{"compound": "cubic ordered Ga₀.₂₅Al₀.₇₅P", "space_group": "P4̄3m", "system": "point defect Feᵢ, ordered phase of the alloy", "method": "r2SCAN", "distance from the Fe atom to its nearest neighbour, P (charge +3) [Å]": 2.34, "distance from the Fe atom to its nearest neighbour, P (charge +2) [Å]": 2.35, "distance from the Fe atom to its nearest neighbour, Ga (charge 0) [Å]": 2.44}